Computed values

## CGe2Si5 (No. 38), B_C, 1 in 4
GFN1-xTB (tight binding) results
density of states within about 0.4 eV of the Fermi level: 0.232 states/eV per atom

## As4Ca2Pd3Sc (No. 115)
r2SCAN meta-GGA results
density of states within about 0.4 eV of the Fermi level: 0.367 states/eV per atom

## Sc4Ir7Ge6 (Im-3m), Ag substituting for Ir (6-fold site), 7.14% Ag
M06-SX results
density of states within about 0.4 eV of the Fermi level: 0.255 states/eV per atom

## CoCuTi (No. 129), Zn_Cu, 1 in 8
r2SCAN meta-GGA results
density of states within about 0.4 eV of the Fermi level: 0.521 states/eV per atom
spin polarisation near the Fermi level: -27.46 %
largest spin moment on one atom: 1.208 μB

## Co2Ge2Lu (No. 139), Ga_Ge, 1 in 10
HSE06 hybrid DFT results
density of states within about 0.4 eV of the Fermi level: 0.250 states/eV per atom

## Ta3S4 (P63/m)
r2SCAN meta-GGA results
density of states within about 0.4 eV of the Fermi level: 0.370 states/eV per atom

## Ga2Pd3SnSr3 (No. 38)
r²SCAN+SOC results
remark: doubtful: the cells may differ in a second way, such as a distortion that only some of them made, so their differences needn't come from the stated change
density of states within about 0.4 eV of the Fermi level: 0.433 states/eV per atom

## Au3CuNi2Sn6 (No. 162)
r2SCAN meta-GGA results
density of states within about 0.4 eV of the Fermi level: 0.379 states/eV per atom

## Al3As2GaN2 (No. 6), Sn_Al (site 1 of 3), 1 in 12
rMS-RPBEl results
density of states within about 0.4 eV of the Fermi level: 0.092 states/eV per atom

## Ag2P4Sr3Zn2 (No. 164), Se_P (4-fold site), 1 in 16
HSE06 hybrid DFT results
density of states within about 0.4 eV of the Fermi level: 0.107 states/eV per atom

## N4TaTi4 (No. 87), V_Ti^{×}, 36-atom cell
DFT (PBEsol) results
density of states within about 0.4 eV of the Fermi level: 0.439 states/eV per atom

## LaRhSn2 (C2/m), Ba substituting for La (14-fold site), 1 in 8
r²SCAN+SOC results
density of states within about 0.4 eV of the Fermi level: 0.488 states/eV per atom

## N4NbTiW2 (No. 25), V_W^{×} (site 2 of 2), 32-atom cell
DFT (PBEsol) results
density of states within about 0.4 eV of the Fermi level: 0.261 states/eV per atom

## As3Ga5Te3 (No. 25)
r²SCAN+D3(BJ)-ATM results
density of states within about 0.4 eV of the Fermi level: 0.040 states/eV per atom

## AgAl4CoNi2 (No. 123)
r2SCAN meta-GGA results
density of states within about 0.4 eV of the Fermi level: 0.321 states/eV per atom
spin polarisation near the Fermi level: -15.45 %
largest spin moment on one atom: 1.093 μB

## Mg5Rh6Bi (Cmmm)
HISS results
density of states within about 0.4 eV of the Fermi level: 0.266 states/eV per atom

## RuPdZnGa (F-43m), neutral Ru-on-Zn antisite, 32-atom cell
DFT (PBEsol) results
density of states within about 0.4 eV of the Fermi level: 0.484 states/eV per atom

## ordered PtS1.5Se0.5 (No. 156)
rVV10 results
density of states within about 0.4 eV of the Fermi level: 0.194 states/eV per atom

## Ni8SbSn2 (No. 71), V_Sn^{×}, 33-atom cell
HSE06 hybrid DFT results
density of states within about 0.4 eV of the Fermi level: 0.520 states/eV per atom

## AgAl3Ba2Zn4 (No. 115), V_Ag^{×}, 40-atom cell
r2SCAN meta-GGA results
density of states within about 0.4 eV of the Fermi level: 0.481 states/eV per atom

## Pd7Ag6 (R-3m)
HSE12s results
remark: doubtful
density of states within about 0.4 eV of the Fermi level: 0.358 states/eV per atom

## α-Ti (No. 194)
r2SCAN meta-GGA results
density of states within about 0.4 eV of the Fermi level: 1.138 states/eV per atom

## AgCa4Mg (No. 123)
r2SCAN meta-GGA results
density of states within about 0.4 eV of the Fermi level: 0.837 states/eV per atom

## AlC2Zr3 MAX phase (No. 194), Au_Zr (6-fold site), 1 in 24
r2SCAN meta-GGA results
density of states within about 0.4 eV of the Fermi level: 0.335 states/eV per atom